1. MgCu (space group P4mm, No. 99), (110) slab, 8.8 Å slab: GGA-PBEsol vacuum work function 3.9 eV
2. CrPb2O5 (space group C2/m), neutral Pb interstitial, 32-atom cell: r²SCAN total magnetization of the cell 2 Bohr magnetons, highest spin moment of any atom 0.689 Bohr magnetons
3. LiTl2InF6 (space group Fm-3m, No. 225): GGA-PBE length of lattice vector a 8.560 Å
4. SrFe2As2 (space group I4/mmm), (101) surface, 11.1 Å film: GGA-PBEsol magnetic moment 0.3 Bohr magnetons per atom
5. BeZnSe2 (space group R3m, No. 160), neutral zinc vacancy, 28-atom supercell: r²SCAN mean outward relaxation of the nearest neighbours around the defect -0.143 Å, largest displacement magnitude among host-lattice atoms 0.200 Å
6. Ti4InAlN2 (space group P-6m2, No. 187): GGA-PBE DOS within ~0.4 eV of EF 0.498 states/eV per atom
7. ZnSe, thin film exposing the (10-10) face, roughly 14 Å in thickness, outermost Se sites occupied by Te: HSE06@PBE theoretical lowest direct bandgap 1.867 eV
8. PbSnS2 (space group Amm2, No. 38), neutral tin on the sulfur site (5-fold site), pure-element reservoirs, 24-atom supercell: vdW-DF-cx (remark: doubtful: it includes the strain energy of another functional's geometry) defect formation energy 2.5 eV
9. Nb3B2 (space group P4/mbm, No. 127), (100) slab, 6.2 Å slab: GGA-PBEsol (remark: doubtful: it includes the strain energy of another functional's geometry) γ_surf 3.4 J/m^2
10. C16 Al2Cu, (101) slab, 9.4 Å slab: r²SCAN+D3(BJ) vacuum work function 4.6 eV
11. theta-Al2O3, (100) slab, 5.8 Å slab: PBE0@PBE ionisation energy 8.8 eV
12. HfSSe, neutral sulfur on the selenium site in a sheet, 36-atom supercell: r²SCAN EA 5.1 eV